DFT results

Ru2Cu7 [Immm] / MACE-MPA-0 (machine-learned potential) / lowest optical phonon at the zone centre (negative if imaginary): 47.55 cm⁻¹
ZnPd2Cd [Fm-3m] / optB88-vdW / lowest optical phonon at the zone centre (negative if imaginary): 114.0 cm⁻¹
C16H10ZnN4O2 [P-1] / PET-OMAD-S+D3(BJ) (machine-learned potential) (remark: doubtful: it relaxed to a cell whose proportions differ from the given one's by over 8%) / lowest optical phonon at the zone centre (negative if imaginary): -98.54 cm⁻¹
Zr2Se5S [Pm] / GFN1-xTB (tight binding) / lowest optical phonon at the zone centre (negative if imaginary): 44.11 cm⁻¹
NiMg7O8 [P4/mmm] / SevenNet-l3i5 (machine-learned potential) / lowest optical phonon at the zone centre (negative if imaginary): 158.6 cm⁻¹
ScSnH5 [Immm] / PET-MAD-S 1.6 (machine-learned potential) / lowest optical phonon at the zone centre (negative if imaginary): -429.9 cm⁻¹
Zn2Pt3V [P4/mmm] / SevenNet-l3i5 (machine-learned potential) / lowest optical phonon at the zone centre (negative if imaginary): 50.87 cm⁻¹
Al5Pt2Co2Rh [P4/mmm] / HSE06 (remark: doubtful) / lowest optical phonon at the zone centre (negative if imaginary): 65.12 cm⁻¹
Li2MgBeN2 [R3m] / PET-OMat-S (machine-learned potential) / lowest optical phonon at the zone centre (negative if imaginary): 231.1 cm⁻¹
Co6Ru5Mn [Cmmm] / PET-OMat-S (machine-learned potential) / lowest optical phonon at the zone centre (negative if imaginary): 132.0 cm⁻¹
Al3CuNiPdZr3 [P-6] / EAM (force field) (remark: doubtful: it relaxed to a cell whose proportions differ from the given one's by over 8%) / lowest optical phonon at the zone centre (negative if imaginary): 86.06 cm⁻¹
GaFeZr4 [P4/mcc] / PET-OMat-S (machine-learned potential) / lowest optical phonon at the zone centre (negative if imaginary): 97.01 cm⁻¹
TiCs2I6 [Fm-3m] / r2SCAN+D3(BJ)-ATM / lowest optical phonon at the zone centre (negative if imaginary): 23.50 cm⁻¹ / birefringence (extraordinary less ordinary index): 0.000
InPd2Hf [P4/mmm], +1.6% biaxial strain in the (001) plane / optB88-vdW / lowest optical phonon at the zone centre (negative if imaginary): 81.89 cm⁻¹
tetragonal CaTiO3 [I4/mcm], +1.5% uniaxial strain along [110], other dimensions held / HSE06 / lowest optical phonon at the zone centre (negative if imaginary): -148.2 cm⁻¹
VCoO4 [Cmmm] / PET-OMat-S (machine-learned potential) / lowest optical phonon at the zone centre (negative if imaginary): -210.9 cm⁻¹
TaYO4 [P-4m2] / r2SCAN / lowest optical phonon at the zone centre (negative if imaginary): -178.9 cm⁻¹
Mg2CdZnO4 [P3m1] / PBEsol / lowest optical phonon at the zone centre (negative if imaginary): 49.32 cm⁻¹
Ge5SiC4 [Cm] / PET-MAD-S 1.6 (machine-learned potential) / lowest optical phonon at the zone centre (negative if imaginary): 18.03 cm⁻¹
MgCl2, sheet, +0.5% biaxial strain in its plane / WC / lowest optical phonon at the zone centre (negative if imaginary): 155.2 cm⁻¹
Lu2Ge2O7 [P43212] / MACE-MPA-0 (machine-learned potential) / lowest optical phonon at the zone centre (negative if imaginary): 57.77 cm⁻¹
Mo3NbTi2 [R-3m] / HSE06 / lowest optical phonon at the zone centre (negative if imaginary): 162.8 cm⁻¹
InAlPAs [Pmn21], on the lattice of InGaPAs / r2SCAN / lowest optical phonon at the zone centre (negative if imaginary): 66.77 cm⁻¹
AuCu3-type Al3U, +1.5% uniaxial strain along [001] / r2SCAN (remark: not the ground state; doubtful) / lowest optical phonon at the zone centre (negative if imaginary): 160.3 cm⁻¹
In4AlN2Sb3 [Imm2] / PBEsol / lowest optical phonon at the zone centre (negative if imaginary): -25.98 cm⁻¹
Al2NiCoIr2Hf2 [P-4m2] / SevenNet-l3i5 (machine-learned potential) (remark: doubtful: it relaxed to a cell whose proportions differ from the given one's by over 8%) / lowest optical phonon at the zone centre (negative if imaginary): -30.23 cm⁻¹
V2SiN2S2 [P-6m2] / PET-MAD-S 1.6 (machine-learned potential) / lowest optical phonon at the zone centre (negative if imaginary): 125.5 cm⁻¹
NaH6PO6 [P212121], at 5 GPa / r2SCAN / lowest optical phonon at the zone centre (negative if imaginary): 75.68 cm⁻¹ / mean electronic relative permittivity: 2.319 / long-wavelength refractive index (mean over directions): 1.523; vs measured: NaH6PO6 (orthorhombic, P212121) at ambient pressure: refractive index = 1.4629 (single listed value)
C10H4N2S2 [P-1], at 2 GPa / HSE06+D3(BJ) / lowest optical phonon at the zone centre (negative if imaginary): 69.56 cm⁻¹
Al2Co [Fm-3m] / r2SCAN / lowest optical phonon at the zone centre (negative if imaginary): 280.9 cm⁻¹
Sn2Zn3Se2Te3 [C2/m] / PET-OMat-S (machine-learned potential) / lowest optical phonon at the zone centre (negative if imaginary): -64.99 cm⁻¹
Mo5RuGe2 [P-4m2] / MACE-MPA-0 (machine-learned potential) / lowest optical phonon at the zone centre (negative if imaginary): 87.60 cm⁻¹